First-principles data

Hf2Te3OCl4 in Cm by r2SCAN-L -> conduction-band effective mass 1.11 m_0
orthorhombic Sb₄N₆O in Pnnm by DFT-HSE06 -> conduction-band effective mass 0.28 m_0
tetragonal AlScLa₂O₆ in I4/m by DFT-r2SCAN -> conduction-band effective mass 0.68 m_0
tetragonal Mg₄PbS₃Se₂ in I4mm by WC -> conduction-band effective mass 0.37 m_0
tetragonal In₂Al₃CuSe₈ in P-4 by DFT-PBEsol -> conduction-band effective mass 0.14 m_0
monoclinic C₆H₆IP in P2₁/m, -2.4% axial strain in the [010] direction by rVV10 -> conduction-band effective mass 1.17 m_0
monoclinic Nb₂Sr₂O₇ in C2/m by DFT-PBEsol (remark: doubtful) -> conduction-band effective mass 1.96 m_0
alpha-tetrathiafulvalene (C₆H₄S₄) in P2₁/c, +1.5% (001) biaxial strain, out-of-plane dimension fixed by r2SCAN+D3(BJ) (remark: doubtful) -> conduction-band effective mass 1.41 m_0
triclinic C₇H₈O₂Te in P-1 by r2SCAN+D3(BJ)-ATM -> conduction-band effective mass 2.37 m_0
ZrSe2O6 in P-3m1, -3% biaxial strain in the (0001) plane by r2SCAN+D3(BJ) -> conduction-band effective mass 0.80 m_0
β-cristobalite SiO2 in I-42d, +4.5% shear strain between [100] and [001] by GLLB-SC -> conduction-band effective mass 0.60 m_0; vs experiment: SiO2 (amorphous): electron mass = 0.5 m_e (film, tunnelling effective mass, thermally grown thin oxide, Fowler-Nordheim tunnelling)
Y4Hf3Si3O18 in Cm, on the lattice of Y4Hf3Ti3O18 by vdW-DF3-opt1 -> conduction-band effective mass 1.08 m_0
monoclinic TeSe₃O₈ in C2 by DFT-r2SCAN (remark: doubtful) -> conduction-band effective mass 1.99 m_0
PbHg3TeSe3 in Cm by vdW-DF-cx -> conduction-band effective mass 0.20 m_0
tetragonal WO3 in P4/ncc, +1.5% uniaxial strain along [001] by DFT-r2SCAN (remark: doubtful) -> conduction-band effective mass 0.31 m_0; vs experiment: unstrained WO3 (P21/c): electron mass = 0.9 m_e (298 K, approximate value)
SnS2 in P21/c by HSE06+D3 -> conduction-band effective mass 0.35 m_0